Calculations on an inhibitor layer of 3-hexyne (bound by hexyne + H* → C6H11*) on TiN(111) with θ(O) = 1 at the next N sites and θ(H) = 1/3 on top of the O (1.62 nm² supercell) with r2SCAN+rVV10 (remark: this method missed its lab check on layers' densities and losses) yield a saturation coverage, until sites run out or further molecules gain over 0.5 eV less than the first of 3.1 molecules per nm².